When H interstitial near the amorphous ZrO$_{2}$/amorphous Al$_{2}$O$_{3}$ interface (amorphous ZrO$_{2}$ layer, 3.3 Å away from interface 1, bonded to 1 oxygen when the charge is +1 and to 2 zirconium when it is -1) is calculated with TASK (remark: one site in one model; the same calculation in HSE06 missed its lab check), the transition level above valence band of amorphous ZrO2 (+1/-1) is 3.22 eV.